Computed values

Compound  Space group  Case  Method  Remark  Result  experiment
zinc tin nitride (ZnSnN2)  P-4m2  -  HSE06  -  calculated band gap 1.1 eV  -
Co4EuKP4  Cmmm  -  r2SCAN  -  shear modulus 40 GPa; Young's modulus 102 GPa  -
Sr2CoGeO6  I4/mmm  -  r2SCAN+U  the magnetic order is undecided  largest atomic moment 2.53 μB; magnetisation 0.31 T; size of the spin polarisation at Fermi level 59 %; lead of parallel spins over the best other order 0.0 meV per magnetic atom  -
AlCu3Ho3Si2  Amm2  -  r2SCAN  -  bulk modulus 102 GPa  -
BeGe20Si10N40  Pm  -  HSE06  -  calculated band gap 4.2 eV  -
GdHf16TaC9N36  P3  -  r2SCAN  -  calculated band gap 2.8 eV  -
Ti3SnO  Pm-3m  -  r2SCAN+rVV10  -  net moment 0.6 μB per atom  -
ZrIrPt2  P4/mmm  -  r2SCAN  -  density 17.54 g/cm³; energy above competing phases 29 meV/atom; cohesive energy 7.03 eV/atom; states at Fermi level 0.67 per eV per atom  -
Tb2KI7  C2/m  -  r2SCAN+rVV10  -  electrons' distance to the next band at their edge 0.08 eV; holes' least distance to the next band, among the states near their edge 0.00 eV; hole mass in the lightest direction 6.70 mₑ; distance from the holes' edge to the other spin's 0.00 eV; holes' distance to the next band at their edge 0.06 eV  -
Mg9W12(OH)2S24Cl16  P3  P on S's site  a hydrogen-like model (on r2SCAN+rVV10's band mass)  a hydrogen-like estimate  defect's acceptor level, above the valence-band top 0.22 eV; defect's deepest level, from the nearer band edge 0.22 eV  -
Cu2Cd3Ge4S12  I-4  -  HSE06  -  calculated least direct gap 2.46 eV; calculated band gap with spin-orbit coupling 2.46 eV  -
Rb2Mo3Tc3Sb3Se3  Pm  no spin  r2SCAN+rVV10  -  volume 25 Å³ per atom  -
La3SbHO2Cl  P4/nmm  -  r2SCAN+rVV10  -  bulk modulus 70 GPa  -
Dy3CdO2B2H8Br3F2  P3  -  r2SCAN+rVV10  4f levels left out  calculated band gap 2.8 eV  -
OsIrSbTeSeS  Pc  -  r2SCAN+rVV10  -  shear modulus 102 GPa; Young's modulus 251 GPa  -
thorium ditelluride (ThTe2)  P-3m1  -  r2SCAN+rVV10  -  density 6.74 g/cm³; energy above competing phases 79 meV/atom; cohesive energy 5.13 eV/atom  -
Cu3La  Immm  -  r2SCAN+rVV10  -  volume 17 Å³ per atom  -
NaCl-type tin(II) sulfide  -  -  r2SCAN+rVV10  -  bulk modulus 61 GPa  SnS (alpha): bulk modulus 36.6 GPa
Ca2TeSe  P63/mmc  -  r2SCAN+rVV10  -  volume 29 Å³ per atom  -
Ga2Rh7As3  R-3m  -  r2SCAN+rVV10  -  net moment 0.0 μB per atom  -
Co4GeP3  P21/m  -  r2SCAN  -  energy of formation -0.4 eV per atom  -
Ga6CuRh3(11-20) surface  P3m1  -  r2SCAN  -  work function 4.8 eV  -
AlZn2AgTe4  I-4  -  HSE06+D3  -  calculated band gap 2.0 eV  -
PdBiTe(0001) surface  P3m1  sites: 1  RPA, on RPBE's structures  relaxed again to a volume 10% larger than its try's  adsorption energy of O in the RPA 1.50 eV; adsorption energy of OH in the RPA 0.65 eV; adsorption energy of O less that of OH in the RPA 0.85 eV  -
Rb2Si3O7  R-3m  -  HSE06  -  calculated least direct gap 6.76 eV  -
InAlCl4  P212121  -  HSE06  -  calculated band gap 4.8 eV  -
HfScMgN3  P3112  -  r2SCAN  -  shear modulus 160 GPa; Young's modulus 382 GPa  -
Nb2O5  P21/c  -  r2SCAN  -  density 5.07 g/cm³; energy above competing phases 36 meV/atom; cohesive energy 6.72 eV/atom  Nb2O5 (phase not stated): density 4.47 g/cm³ (given as specific gravity), cohesive energy 6.85 eV per atom (atomization enthalpy at 298 K, from measured heats, thermochemical cycle)
Zr4PdCuGe4P2S2  P-4m2  -  r2SCAN  -  energy of formation -0.9 eV per atom  -
InHgCuK2S4(010) surface  C2/c  -  r2SCAN  -  surface energy 0.2 J/m²  -
Bi5Ag6Cs12ICl36  C2/m  -  HSEsol  -  energy of formation -1.4 eV per atom  -
Pa3AsN4  R-3m  temperature: 1600  PET-MAD corrected by r2SCAN, by classical dynamics at 300 K  -  linear thermal expansion at 300 K in dynamics under a potential corrected by DFT 8.6 10⁻⁶/K  -